Computed values

* Sn₂SiGeSe₈, 2D sheet: PET-OMAD-S (machine-learned potential) mixing energy relative to isostructural SnGeSe₄ and SnSiSe₄ sheets -0.534 meV per atom